Simulation summary

Formula, Symmetry, Case, Theory, Substitution energy E_sub [eV]
Al3GaO6, R3, "Hg substituting for Ga, 1 in 4", DFT-PBE, 6.52